First-principles data

HSE06 run on CuWTi2 [P4/mmm] finished: N(E) within ~0.2 eV of E_F = 0.756 states/eV per atom, average band velocity magnitude at E_F = 4.298 10⁵ m/s
r²SCAN run on Pt5Ni4 [C2/m], (100) surface, 8.0 Å film finished: N(E) within ~0.2 eV of E_F = 0.817 states/eV per atom, degree of spin polarisation around E_F = -45.06 %, largest single-site spin moment (m_max) = 1.132 μ_B
PBEsol run on RuPdZnGa [F-43m] finished: N(E) within ~0.2 eV of E_F = 0.346 states/eV per atom, average band velocity magnitude at E_F = 6.185 10⁵ m/s, isotropic shear modulus μ (Hill approximation) = 87.32 GPa, aggregate Young's modulus Y (VRH) = 228.5 GPa, C11 = 285.1 GPa, C12 = 155.3 GPa
HSEsol run on Ga3RhSc4 [P4/mmm], (110) surface plane, 9.3 Å film finished: N(E) within ~0.2 eV of E_F = 0.547 states/eV per atom